compound & space group & system & method & result \\
\hline
chalcopyrite ZnSiAs2 & - & - & r2SCAN & mean static permittivity 12.6; mean polar phonon 37 meV; mean phonon 27 meV \\
VCr3Mg2S8 & R-3m & 600 K & r2SCAN & lattice thermal conductivity (a) 3.6 W/(m K); lattice thermal conductivity (b) 3.6 W/(m K); lattice thermal conductivity (c) 2.7 W/(m K) \\